Mo2RhCo (P4/mmm, #123); MACE-MPA-0 (machine-learned potential) (remark: without LO-TO splitting); top zone-centre optical mode: 206 cm⁻¹